With DFT-r2SCAN, we obtain for intermetallic Ti₄MnAl₈ in Cmmm an energy of formation of -0.36 eV per atom.

Calculations on potassium nickel chromium fluoride (K₂Ni₂CrF₉) in P4mm with DFT-PBE yield an energy of formation of -2.28 eV per atom.

Calculations on Cs₃NiO₂(O₂)₂ in P1̄ with r2SCAN+U yield an energy of formation of -1.10 eV per atom.

Calculations on ordered Rb₁.₅K₁.₅AgO in R3̄m with r2SCAN+rVV10 yield an energy of formation of -0.60 eV per atom.

Calculations on EuCO₃ in R3m with r2SCAN+rVV10 yield an energy of formation of -2.42 eV per atom.

Calculations on lithium nickel oxide (Li₂NiO₃) in Immm with DFT-r2SCAN yield an energy of formation of -1.56 eV per atom.

With DFT-r2SCAN, we obtain for RbCo2F7 in P4/mbm an energy of formation of -2.36 eV per atom.

Calculations on RbPt4Tl in Cm with DFT (LDA) yield an energy of formation of -0.09 eV per atom.

Calculations on PHClF in P1̄ with r2SCAN+D4 yield an energy of formation of -1.04 eV per atom.

With HSEsol, we obtain for rubidium lithium aluminum selenide (Rb₂Li₃AlSe₄) in C222 an energy of formation of -1.39 eV per atom.

Calculations on cobalt manganese oxide (CoMn₂O₄) in P2/m with r2SCAN+rVV10 yield an energy of formation of -1.78 eV per atom.

With r2SCAN+U, we obtain for sodium nickel tin oxide (Na₆Ni₃Sn₇O₂₀) in P1̄ an energy of formation of -1.83 eV per atom.